[GGA-PBEsol] Al3CdBi in P2_1/m: mean distance from the Al site to its 12 nearest neighbours = 3.097 Å
[r²SCAN] Al3RhCo4Ir4 in P2/m: mean distance from the Al site to its 12 nearest neighbours = 2.685 Å